Calculated properties

Q: What does HSE12s give for the Mg-Pt-Pd compound Mg2PtPd3 (space group Cmmm) ((001)-plane biaxial strain: +0.75%)?
A: The average volume per atom is 15.5 A^3/atom.

Task: estimate the DFT (r2SCAN) result for Pb2CdS3 (space group I4/mmm) (+1% biaxial strain in the (110) plane).
Answer: ΔE vs. the undeformed cell 1.814 meV/atom and mean in-plane normal stress in the tension-positive convention 1.119 GPa

Q: What does DFT (PBEsol) give for W3NbAl2N2 (tungsten niobium aluminum nitride) (space group P3m1)?
A: The formation enthalpy is -0.27 eV per atom.

Task: estimate the evGW@r2SCAN result for POCl3 (space group Pmn21).
Answer: strong-absorption onset (α = 10 μm⁻¹) 9.829 eV, reflectivity at 589 nm 3.910 %, refractive index at 589 nm 1.493, optical constant k at λ = 589 nm 0.000, refractive index at 193 nm 1.577 and optical constant k at λ = 193 nm 0.000

Task: estimate the PET-OMat-S (machine-learned potential) result for the Fe-Pt-Ni compound Fe5PtNi6 (space group Cmmm).
Answer: average volume per atom 11.6 A^3/atom

Task: estimate the DFT (PBE) result for the Mn-Cu-Bi compound Mn5CuBi3 (space group P63/mcm).
Answer: lattice parameter along the a axis 8.317 Å and lattice parameter c 5.552 Å

Task: estimate the DFT (r2SCAN) result for Sr2Cu3O5 (strontium copper oxide) (space group Cmmm).
Answer: maximum first-shell Cu–neighbour separation r_max 1.964 Å

Task: estimate the DFT (r2SCAN) result for GaAl4N2As3 (space group R3m).
Answer: formation enthalpy -0.49 eV per atom

Q: What does MN15 give for C4H8CuN2O4 (space group P21/c) (at 6 GPa)?
A: The computed band gap is 5.42 eV.

Q: What does PET-OMAD-S (machine-learned potential) give for MgCdSe2 (magnesium cadmium selenide) (space group R-3m)?
A: The formation enthalpy is -0.85 eV per atom.

Q: What does GAM give for Y4CoCuPd (space group P2/m)?
A: The average volume per atom is 23.5 A^3/atom.

Task: estimate the hybrid DFT (HSE06) result for the Ru-Co-Ni-Al compound Ru2CoNi2Al3 (space group R3m) (remark: doubtful: the run may have ended in a false, metastable or unconverged electronic or spin state).
Answer: D(E) averaged from about 0.2 eV below to about 0.2 eV above EF 0.356 states/eV per atom, spin polarisation in the vicinity of the Fermi level -24.55 % and largest local magnetic moment (spin contribution) 2.292 Bohr magnetons

Q: What does PET-OMat-S (machine-learned potential) give for the La-Ni-Ag compound LaNi4Ag (space group F-43m)?
A: The G_VRH is 43.45 GPa, the E_VRH is 116.3 GPa, the elastic tensor component C11 is 168.8 GPa, the elastic tensor component C12 is 95.51 GPa, the elastic tensor component C44 is 48.71 GPa and the Poisson's ratio νH in the Hill approximation is 0.338.

Q: What does DFT (PBEsol) give for the La-Zn-Ga compound LaZnGa (space group Imm2)?
A: The D(E) averaged from about 0.2 eV below to about 0.2 eV above EF is 0.546 states/eV per atom.

Q: What does r2SCAN+D3(BJ) give for Zr2TiS4Se2 (space group Cm)?
A: The average volume per atom is 22.5 A^3/atom.

Task: estimate the r2SCAN+rVV10 result for Ta3WSe8 (tantalum tungsten selenide) (space group R-3m).
Answer: computed band gap 0.00 eV

Task: estimate the BLYP+D3 result for Au2CdSiS2Se2 (space group Fmm2).
Answer: average volume per atom 23.9 A^3/atom

Task: estimate the DFT (PBEsol) result for the Fe-Ni compound Fe7Ni2 (space group P-3m1) ((0001)-plane biaxial strain: +2.4%).
Answer: total magnetic moment per atom 2.16 Bohr magnetons per atom

Q: What does hybrid DFT (HSE06) give for In2Al5P6As (space group R3m)?
A: The computed band gap is 1.94 eV.

Q: What does SevenNet-0 (machine-learned potential) give for PrSCl (space group P4/nmm)?
A: The formation enthalpy is -2.15 eV per atom.

Q: What does r2SCAN+SOC give for B2 CoSi (biaxially strained by -4.5% in the (001) plane, cell otherwise fixed)?
A: The computed band gap is 0.00 eV.

Q: What does WC give for PbMnWO6 (lead manganese tungsten oxide) (space group P312)?
A: The computed band gap is 1.14 eV.

Task: estimate the r2SCAN0 result for Li2SnF6 (lithium tin fluoride) (space group P-31m).
Answer: computed band gap 8.97 eV

Task: estimate the PET-MAD-S 1.6+D3(BJ) (machine-learned potential) result for Ba3ZrHf2O9 (space group P4/mmm) (at 3 GPa).
Answer: average volume per atom 14.3 A^3/atom

Task: estimate the DFT (PBEsol) result for Cu2AuGaSe4 (copper gold gallium selenide) (space group I-42m) ((100)-plane biaxial strain: -1%).
Answer: ΔE vs. the undeformed cell 0.338 meV/atom and mean in-plane normal stress in the tension-positive convention -0.283 GPa

Task: estimate the HSEsol result for CoPtNi2Si5 (cobalt platinum nickel silicide) (space group P3m1).
Answer: computed band gap 0.00 eV

Q: What does MACE-MPA-0 (machine-learned potential) give for Ni4VSi3 (nickel vanadium silicide) (space group Cmm2)?
A: The average volume per atom is 11.4 A^3/atom.

Task: estimate the MN12-SX result for ScBiO4 (space group Cmmm) (+1% biaxial strain in the (010) plane).
Answer: computed band gap 1.97 eV

Task: estimate the DFT (r2SCAN) result for CdHfSi2O7 (space group C2).
Answer: average volume per atom 12.2 A^3/atom

Q: What does DFT (r2SCAN) give for BaMoWO6 (space group P312)?
A: The computed band gap is 0.00 eV.

Q: What does DFT (r2SCAN) give for the Mo-W-Co-Ni compound MoWCo4Ni2 (space group Cmmm) (biaxially strained by +2.4% in the (010) plane, cell otherwise fixed)?
A: The average nearest-neighbor distance is 2.544 Å, the distance from molybdenum to the closest atom in its first coordination shell is 2.545 Å and the maximum first-shell Mo–neighbour separation r_max is 2.613 Å.

Task: estimate the DFT (r2SCAN) result for Rh4Co4Hg4Al3Ga (space group P-43m) (remark: doubtful: the average over energy may be far from the value at the Fermi level itself, and can even change the other way).
Answer: D(E) averaged from about 0.4 eV below to about 0.4 eV above EF 0.551 states/eV per atom